Calculated properties

| formula | theory | remark | result |
|---|---|---|---|
| single Al adatom on a 1-ML pseudomorphic Al film on Cu(111) | r²SCAN+rVV10 | the adatom is metastable, as it's lower once it enters or rearranges the surface; the adatom is partly embedded, or the surface buckles under it; the added element's arrangement is assumed | closest Al separation at the energetically most favourable adsorption site 2.55 angstrom; zad − z_top(clean) at the lowest-energy site 2.48 angstrom; abs(ms) of the adatom from Hirshfeld partitioning, lowest-energy adsorption site 0.00 Bohr magnetons |
| F adatom on bare AlN(10-10) | r²SCAN+rVV10 | - | dTS(ad–Al), shortest, lowest-barrier hop 1.92 angstrom; height above the topmost atom of the clean surface at the saddle point of the lowest-barrier hop 1.35 angstrom; q_Bader at the saddle point of the easiest hop -0.92 e; abs(μ_spin) on the adatom (Hirshfeld, easiest-hop saddle) 0.00 Bohr magnetons |